Computed values

Q: What does r²SCAN+rVV10 with the gap of HSE06, with independent particles give for Ba5Bi3O (I4/mcm)?
A: The optical constant k of the film at 248 nm is 1.81 and the n (film, λ = 248 nm) is 1.72.

Task: estimate the r²SCAN, with independent particles result for RbAu4Sn4 (P42/nmc).
Answer: optical constant k of the film at 248 nm 1.76 and n (film, λ = 248 nm) 1.00